First-principles data

| formula | symmetry | system | theory | result |
|---|---|---|---|---|
| tetragonal TlS | I4/mcm, tetragonal | (100) facet | r2SCAN+rVV10 | surface energy γ 0.3 J/m² |
| magnesium chromium tantalum oxide (Mg2CrTa2O8) | P-1, triclinic | - | r2SCAN+U | density 6.62 g cm⁻³; energy above the convex hull of competing phases 63 meV atom⁻¹ |